Crystal, Space group, System, Method, Remark, Result
triclinic Sn3PbGe4Si4, No. 1, -, DFT-HSE06, -, formation energy 0.13 eV per atom
MnAlSi, I4/mmm, on the lattice of MnGaSi, DFT-PBEsol, without LO-TO splitting, highest Γ-point phonon frequency 480 cm-1
hexagonal Ti2RhPtPb2, No. 187, -, OFR2, -, formation energy -0.28 eV per atom
rhombohedral CuAl4GaO8, No. 160, -, DFT-HSE06, -, computed smallest direct gap 2.299 eV
Y3Ru2Ni, P4/mmm, -, DFT-PBEsol, -, c33 192.1 GPa; c44 38.83 GPa; directionally averaged bare plasma frequency 4.402 eV; unscreened plasma energy in the basal plane 3.965 eV; c-axis Drude plasma frequency 5.168 eV; (ρλ)_avg over directions 16.28 10⁻¹⁶ Ω m²
tetragonal Sr2Mn2OSe2F2, No. 139, -, vdW-DF2, -, formation energy -2.38 eV per atom
tetragonal Y3RuZn2, No. 123, -, DFT-HSE06, -, compression modulus 75 GPa
rhombohedral BaPt2In, No. 166, -, DFT-r2SCAN, -, electron-phonon resistivity at 300 K 17.9 micro-ohm cm